Within MS-B86bl, a substitutional Re impurity at the Nb site (Re_Nb) (5-fold site) in gamma-Nb4N3 (No. 139) (1 in 20) (remark: doubtful: it includes the strain energy of another functional's geometry) is found to have a substitutional energy of 3.07 eV.